First-principles data

| crystal | symmetry | case | experiment | functional | ε∞ (isotropic average) | direction-averaged n(0) |
|---|---|---|---|---|---|---|
| HfTiO4 | Cmmm | 1 + 1 superlattice | HfTiO4 (orthorhombic, Pbcn): refractive index 2.08 (film, at 550 nm, as deposited, XPS Hf:Ti 0.48:0.52) | GGA-PBEsol | 6.222 | 2.494 |